| Formula | Case | Theory | Remark | Result |
|---|---|---|---|---|
| otherwise H-passivated Si(001)-2×1 surface with non-rebonded SB steps | reaction BCl3(g) → BCl2* + Cl* (dissociative adsorption) at two neighbouring atoms of a step's edge (bare Si and bare Si), 4.73 nm² cell | HSE06-D3(BJ)//r2SCAN+rVV10 | not checked against measurements | E_ads of the unreacted molecule (negative = bound) -0.84 eV; reaction energy relative to the separated reactants -2.52 eV |
| bare MgO(100) | etch step *MgBr + HBr(g) → *MgBr-Br + H (on 1 O) (HBr splitting its H-Br bond; once the site has reacted with 1 HBr), 1.41 nm² cell | RPBE//r2SCAN+rVV10 | not checked against measurements | adsorption energy ΔE_ads of the unreacted species (more negative = more strongly bound) -0.28 eV |
| 2×1-reconstructed Ge(001), otherwise Cl-terminated | reaction SiH4(g) → SiH3* + H* (dissociative adsorption) at the two atoms of one dimer (bare Ge and bare Ge), 2.56 nm² cell | HSE06-D3(BJ)//r2SCAN+rVV10 | not checked against measurements; the adsorbed state is at another site | E_ads of the unreacted molecule (negative = bound) -0.82 eV |
| otherwise hydrogen-covered InN(0001) surface | reaction NH3(g) + CH3* → NH2* + CH4(g) (exchange with a surface group; the molecule's H atom bonds to the surface group's C atom, and the rest of the molecule stays on the surface) at a surface In atom, H on three top atoms in four, a neighbouring In bears H, 1.30 nm² cell | ωB97M-V//r2SCAN+rVV10 | not checked against measurements | E_ads of the unreacted molecule (negative = bound) -1.68 eV; ΔE_rxn from the separated reactants to the separated products -0.81 eV; reaction energy ΔE, separated reactants → adsorbed products (before desorption) -1.21 eV; E_des of the gaseous product 0.40 eV |